First-principles data

Compound; Space group; Functional; Debye temperature (elastic) [K]
trigonal MgHgCdS3; P3m1; PBEsol; 214.6
monoclinic La4BiSbSe2; P2/m; r²SCAN; 234.4
monoclinic MgCuGaTe3; Cm; PBEsol; 205.5
rhombohedral Ag3VSSe3; R3m; HSE12s; 143.9